Calculated properties

[LDA] Li2H4O2BrI [Pmm2, no. 25], -0.5% uniaxial strain along [001]: volume = 12.8 Å³ per atom
[PET-OMat-S (machine-learned potential)] Hf2Sn [Cmmm, no. 65], -1% biaxial strain in the (100) plane: volume = 21.7 Å³ per atom
[r²SCAN] Al4As3Sb [Pmm2, no. 25], at 1.5 GPa: volume = 23.9 Å³ per atom
[MACE-MPA-0+D3(BJ) (machine-learned potential)] As4Se3 [R-3m, no. 166], at 1.5 GPa: volume = 21.7 Å³ per atom
[HSE06] Ga4AlN2As3 [R3m]: volume = 17.9 Å³ per atom
[PBEsol] YAu2Ge2 [I4/mmm, no. 139]: volume = 19.4 Å³ per atom
[HSE12] Li3Zn [P4/mmm, no. 123] (remark: doubtful: it relaxed to a cell whose proportions differ from the given one's by over 8%): volume = 17.6 Å³ per atom
[PBEsol] GeTe2 [Fdd2], +1.5% biaxial strain in the (001) plane: volume = 35.9 Å³ per atom